amorphous SiO2 with 4.1 × 10¹⁴ F atoms/cm², etch step (*O)SiF3 + CHF3(g) → *OCHF2 + SiF4(g) (CHF3 breaking the last Si-O back bond; once the site has reacted with 1 HF), at the Si that starts bonded to F at 1.56, F at 1.57, F at 1.57 and O at 1.61 Å, whose 1.61 Å bond breaks, 1.45 nm² cell by r2SCAN+rVV10 (remark: one patch of a glass that a learned potential made; one site of one small amorphous model; the surface is metastable, as it has a lower form) -> Si-F distance at the transition state (a bond that the reaction forms) 1.67 Å, O-C distance at the transition state (a bond that the reaction forms) 2.34 Å, scissile F–C bond length in the transition structure 2.61 Å, scissile Si–O bond length in the transition structure 1.73 Å
Si(111), with one Cl on each top Si atom, etch step F(g) → F (on its neighbour Si), with the surface's Si-Si parted (the first reaction of F• near the Si-Si back bond of (*Si)2SiCl2; once the site has reacted with 1 Cl2), 1.15 nm² cell by r2SCAN+rVV10 (remark: an adsorbed atom starts beneath the surface; includes the strain of a crowded layer; its electronic state is in doubt; the etchant has already bound at the start; the saddle may be that of another motion) -> r(Si-F) at the TS, bond formed 1.89 Å, lower-bound estimate of the imaginary harmonic frequency at the transition state 131 cm-1